Calculations on the reaction O-H* + InCp → O-In* + CpH (InCp = (cyclopentadienyl)indium) at a full inhibitor layer of (dimethylamino)trimethylsilane (bound by SiMe3(NMe2) + H* → SiC3H9* + C2H7N; 2.5 per nm²), less one molecule per cell, on amorphous HfO2 with 6.7 OH per nm² (1.19 nm² cell, gas at 10 Pa) with transition-state theory on r²SCAN+rVV10 (remark: not checked against measurements; one patch of a glass that a learned potential made; with estimated vibrations) yield a log10 of the net rate per site in s⁻¹ at 150 °C, ignoring competing reactions of 0.8, a log10 of the net rate per site in s⁻¹ at 250 °C, ignoring competing reactions of 0.7 and a log10 of the net rate per site in s⁻¹ at 350 °C, ignoring competing reactions of 0.7.